Within r2SCAN+rVV10, a Cl atom (bonded to 3 Cu of the surface) of the adsorbed product of the step MoO2Cl2 → MoO2Cl* + Cl* on pristine copper (111) substrate (surface concentration Γ = 1.14 nm⁻²) (remark: the product may have lower forms) is found to have a shortest adsorbate–surface Cl–Cu distance of 2.35 angstrom, a longest Cl–Cu(surf) bond length of 2.36 angstrom and a vertical distance above the highest heavy atom of the adsorbate-free surface of 1.9 angstrom.